Task: estimate the r²SCAN result for Si• with Ge, O and Si back bonds near the interface of HfO2/SiO2 on Si0.75Ge0.25(001) coherently strained to Si (0.6 Å into the Si0.75Ge0.25 from interface 1, the upper (001) face of Si0.75Ge0.25 against SiO2, total charge +1, reaction: Si-H + H in a bond of the channel → bare Si + H2) (remark: one path at one site in one model; the same calculation in HSE06 missed its lab check).
Answer: energy of the initial state relative to the neutral dangling bond alone, H2 in the gas and a hole at the valence edge of Si0.75Ge0.25 -0.03 eV, energy of the transition state relative to the neutral dangling bond alone, H2 in the gas and a hole at the valence edge of Si0.75Ge0.25 0.80 eV and energy of the final state relative to the neutral dangling bond alone, H2 in the gas and a hole at the valence edge of Si0.75Ge0.25 0.04 eV

Task: estimate the HISS result for a Si dangling bond back-bonded to three O atoms near the interface of SiO2 on Si0.75Ge0.25(110) strained to Si (4.3 Å into the amorphous SiO2 from interface 2, total charge +1, reaction: Si-H + H on an anion → bare Si + H2) (remark: one path at one site in one model; the same calculation in HSE06 missed its lab check).
Answer: energy of the initial state relative to the neutral dangling bond alone, H2 in the gas and a hole at the valence edge of Si0.75Ge0.25 -1.28 eV, energy of the transition state relative to the neutral dangling bond alone, H2 in the gas and a hole at the valence edge of Si0.75Ge0.25 -0.22 eV and energy of the final state relative to the neutral dangling bond alone, H2 in the gas and a hole at the valence edge of Si0.75Ge0.25 -0.49 eV